Mg4Pd3In (P4/mmm) by HISS → density of states within about 0.4 eV of the Fermi energy 0.279 states/eV per atom
Ti4ZnInN2 (P-6m2), S substituting for N, 1 in 8 by r2SCAN-L → density of states within about 0.4 eV of the Fermi energy 0.506 states/eV per atom
WGe2 (No. 139), Pt substituting for W, 1 in 9 by SCAN+rVV10 → density of states within about 0.4 eV of the Fermi energy 0.262 states/eV per atom
PtCu6Zn (No. 123), neutral Zn-on-Cu antisite (site 1 of 2), 32-atom cell by HISS → density of states within about 0.4 eV of the Fermi energy 0.203 states/eV per atom
W5Al2C3 (No. 166), Mo substituting for W (site 3 of 3), 1 in 20 by r2SCAN (remark: doubtful: the cells may differ in a second way, such as a distortion that only some of them made, so their differences needn't come from the stated change) → density of states within about 0.4 eV of the Fermi energy 0.569 states/eV per atom
Ta5Mo3 (No. 25), neutral Ta-on-Mo antisite (next to 4 Mo and 4 Ta), 32-atom cell by PBEsol → density of states within about 0.4 eV of the Fermi energy 0.913 states/eV per atom
SrRh4Ga6 (No. 187) by HSE12s → density of states within about 0.4 eV of the Fermi energy 0.347 states/eV per atom
AgBrCl, neutral Br-on-Cl antisite in a sheet, 36-atom cell by HSE06 (remark: doubtful: the run may have ended in a false, metastable or unconverged electronic or spin state) → density of states within about 0.4 eV of the Fermi energy 0.700 states/eV per atom
Fe2CoGe (No. 216), Mo substituting for Ge, 12.5% Mo by r2SCAN → density of states within about 0.4 eV of the Fermi energy 0.575 states/eV per atom, spin polarization near the Fermi level -32.71 %, cell spin magnetic moment 46.66 μ_B, largest local magnetic moment (spin contribution) 2.951 μ_B
La2Pt3SnSi4 (C222), Pb substituting for Si (site 2 of 3), 1 in 12 by PBEsol → density of states within about 0.4 eV of the Fermi energy 0.328 states/eV per atom
Pt5S3Se5Te2 (P3m1), Bi substituting for Se (site 5 of 5), 20% Bi by rVV10 → density of states within about 0.4 eV of the Fermi energy 0.345 states/eV per atom
Ca2Pd3Al4Ge (No. 115), Si substituting for Al (site 3 of 3), 5% Si by GAM → density of states within about 0.4 eV of the Fermi energy 0.455 states/eV per atom
Sr2Pt4Zn3Al (P-4m2), Cu substituting for Pt (site 2 of 3), 12.5% Cu by r2SCAN → density of states within about 0.4 eV of the Fermi energy 0.371 states/eV per atom
La5GeSi2 (Fmmm), neutral La vacancy (14-fold site), 32-atom cell by BEEF-vdW → density of states within about 0.4 eV of the Fermi energy 1.002 states/eV per atom
Pd6Ag5Sn (No. 10), neutral Sn-on-Ag antisite (next to 2 Ag, 8 Pd and 2 Sn), 24-atom cell by GAM → density of states within about 0.4 eV of the Fermi energy 0.311 states/eV per atom
4H-BaRuO3 (P63/mmc) by PBEsol → density of states within about 0.4 eV of the Fermi energy 0.612 states/eV per atom
Ba2SrAg6 (No. 162), neutral interstitial C, 27-atom cell by optB88-vdW → density of states within about 0.4 eV of the Fermi energy 0.421 states/eV per atom
Sr2CaAg2 (No. 127), Eu substituting for Sr, 1 in 12 by HSE06 → density of states within about 0.4 eV of the Fermi energy 0.575 states/eV per atom, spin polarization near the Fermi level 2.24 %, cell spin magnetic moment 7.822 μ_B, largest local magnetic moment (spin contribution) 7.064 μ_B
Cu5Ge (C2/m) by r2SCAN+D3(BJ)-ATM → density of states within about 0.4 eV of the Fermi energy 0.290 states/eV per atom
Ca2Pd4InSn (No. 164), neutral Ca-on-Sn antisite, 32-atom cell by r2SCAN → density of states within about 0.4 eV of the Fermi energy 0.438 states/eV per atom
Ca3TlN (Pm-3m), Na substituting for Ca, 1 in 24 by optB88-vdW (remark: doubtful) → density of states within about 0.4 eV of the Fermi energy 0.682 states/eV per atom
Ti2SbTe2 (No. 166), neutral Te self-interstitial, 35-atom cell by HSE06+D3(BJ) → density of states within about 0.4 eV of the Fermi energy 0.442 states/eV per atom
ZrPdNiSn (No. 216), Ta substituting for Zr, 1 in 8 by PBEsol → density of states within about 0.4 eV of the Fermi energy 0.489 states/eV per atom
TiTaNbMo5 (No. 71) by r2SCAN → density of states within about 0.4 eV of the Fermi energy 0.787 states/eV per atom, mixing energy relative to TiTa2Mo5 and TiNb2Mo5 in the I4/mmm structure 0.163 meV atom⁻¹